InAlP2 [Pmm2], neutral In vacancy (site 3 of 3), 24-atom cell by DFT (PBEsol) (remark: doubtful: the moment doesn't fit the electron count, so bands are partly filled on this k-mesh) -> net magnetic moment of the simulation cell (spin only) 1.476 μ_B, maximum site-projected spin moment 0.186 μ_B
palladium nickel aluminum phosphide (PdNi₄AlP) [P4/mmm] by rMS-RPBEl -> density of states N(E) averaged over approximately EF ± 0.4 eV 0.288 states/eV per atom
FLaPRh [P4/nmm], neutral P-on-Rh antisite, 32-atom supercell by HSE06 hybrid DFT -> density of states N(E) averaged over approximately EF ± 0.4 eV 0.247 states/eV per atom
Ni-Au-Sn compound NiAuSn₄ [P2₁/c], (010)-oriented surface, 12.7 Å thick by r2SCAN meta-GGA -> mean nearest-neighbour distance 2.609 Å, film thickness (nucleus to nucleus) 10.81 Å, minimum atomic pair distance r_min 2.479 Å
scandium indium telluride (Sc₃In₂Te₆) [C2/m], (110)-oriented surface, 11.9 Å thick by TM (remark: doubtful: it includes the strain energy of another functional's geometry) -> surface energy 0.44 J/m^2
bismuth indium fluoride (BiInF₆) [R3̄] by r2SCAN meta-GGA (remark: doubtful: it includes the strain energy of another functional's geometry) -> formation enthalpy -2.66 eV atom⁻¹
TaCo4Cu [F-43m], Li substituting for Cu, 1 in 4 by HSE06 hybrid DFT (remark: doubtful: it includes the strain energy of another functional's geometry) -> substitution energy E_sub -0.32 eV
Fe9AlGa2 [Immm] by DFT (PBEsol) -> theoretical bandgap energy 0.00 eV
magnesium silver fluoride (MgAgF₄) [P2₁/c] by SevenNet-0 (machine-learned potential) (remark: doubtful: the cell is unstable against strain in DFT) -> bulk elastic modulus 68 GPa
magnesium cadmium mercury sulfide (MgCd₂HgS₄) [I4̄2m], P replacing S, site fraction 1/16 by DFT (PBEsol) (remark: doubtful) -> net magnetic moment of the simulation cell (spin only) 0.333 μ_B, maximum site-projected spin moment 0.098 μ_B
zinc indium selenide (ZnIn₂Se₄) [P4̄2m] by vdW-DF -> reciprocal of the direction-averaged inverse hole effective mass 0.314 mₑ, Hill shear modulus 16.96 GPa, E_VRH 43.24 GPa, elastic constant C11 45.43 GPa, elastic constant C12 26.46 GPa, elastic constant C13 24.69 GPa
scandium zirconium nitride (Sc₂ZrN₃) [P3̄m1], Mo replacing Zr, site fraction 1/4 by r2SCAN meta-GGA -> unit-cell edge length a 3.178 Å, lattice constant c 7.814 Å, mean distance between the dopant and its 6 nearest neighbours 2.271 Å, change in cell volume per atom -1.780 %
scandium nickel phosphide (ScNi₂P₂) [I4/mmm] by vdW-DF-cx -> density of states N(E) averaged over approximately EF ± 0.2 eV 0.302 states/eV per atom
Fe-Co-Pt-Ni compound FeCoPt₄Ni₂ [I4/mmm], (100)-oriented surface, 3.8 Å thick by DFT (PBEsol) -> theoretical bandgap energy 0.00 eV
Nb-Rh-Ni compound NbRhNi [Amm2], (100)-oriented surface, 5.8 Å thick by MS0 -> density of states N(E) averaged over approximately EF ± 0.2 eV 0.647 states/eV per atom
CaLaPd4Ge2 [P-6m2] by r2SCAN meta-GGA -> unit-cell edge length a 4.369 Å, lattice constant c 9.737 Å, density 7.738 g/cm3, mean nearest-neighbour distance 2.701 Å, minimum atomic pair distance r_min 2.591 Å
Rh-Ni compound Rh₃Ni₄, (001) surface slab, ~12 Å slab cut parallel to {100} of the cubic parent structure, with Co occupying the outermost Rh sites by PBEsol+SOC -> magnetic moment 1.02 Bohr magnetons per atom
MgCu6Zn6 [P6/mmm], (10-11) surface, 7.6 Å film by HSE06 hybrid DFT -> electron work function 4.32 eV
fergusonite NbO₄Y, Rh replacing Nb, site fraction 1/4 by AM05 (remark: doubtful: it includes the strain energy of another functional's geometry) -> substitution energy E_sub 8.94 eV
Ti-Mo-Al compound Ti₃Mo₃Al₂ [R32] by HISS -> theoretical bandgap energy 0.00 eV
Ti5WRu6 [Immm] by PET-OMat-S (machine-learned potential) -> atomic volume 14.7 Å³ per atom
Zr2Ti3VN8 [Cm] by PET-OMat-S (machine-learned potential) -> Hill shear modulus 150.0 GPa, E_VRH 368.8 GPa, highest Γ-point phonon frequency of the simulation cell 717.9 cm^-1, Poisson's ratio νH in the Hill approximation 0.229, vL (polycrystal) 8.732 km s⁻¹, S-wave velocity of the polycrystalline material 5.176 km s⁻¹
La-In compound La₅In₃ [I4/mcm], (101)-oriented surface, 13.8 Å thick by SOGGA -> density of states N(E) averaged over approximately EF ± 0.2 eV 1.253 states/eV per atom
CoPd3 [R-3m], (11-20) surface, 8.1 Å film by MS-B86bl -> electron work function 4.41 eV
chromium titanium oxide (Cr₂TiO₄) [Fddd], neutral O interstitial, 28 atoms per supercell, pure elements as reference by DFT (PBEsol) -> ΔEf -2.77 eV
hafnium vanadium carbide (Hf₂VC₃) [P3̄m1] by DFT (PBEsol) -> bulk elastic modulus 271 GPa
titanium niobium antimonide (Ti₅NbSb₂) [P4̄m2] by DFT-LDA -> density of states N(E) averaged over approximately EF ± 0.4 eV 1.419 states/eV per atom
Ti5ZnSb2 [I4/mcm], (101) surface, 6.9 Å film by DFT (PBEsol) -> electron work function 3.78 eV
CoITe [C2/m], 2D sheet, 2 ML by DFT-LDA -> E_vac − E_VBM 4.77 eV
CGe₃Si₅Sn [Cm] by PET-OMAD-S (machine-learned potential) -> formation enthalpy 0.22 eV atom⁻¹
PdRh4Pt3Ag4 [Cm] by DFT (PBEsol) -> density of states N(E) averaged over approximately EF ± 0.4 eV 1.226 states/eV per atom, Hill shear modulus 77.04 GPa, E_VRH 205.9 GPa, highest Γ-point phonon frequency of the simulation cell 232.2 cm^-1, mixing energy relative to RhPtAg and PdRhAg in the P2/m structure -2.676 meV atom⁻¹, Poisson's ratio νH in the Hill approximation 0.337
Hf-Ta-Mn compound Hf₃TaMn₄ [P4/mmm] by r2SCAN+rVV10 -> density of states N(E) averaged over approximately EF ± 0.4 eV 0.874 states/eV per atom, spin polarisation near the Fermi level -60.96 %, maximum site-projected spin moment 1.563 μ_B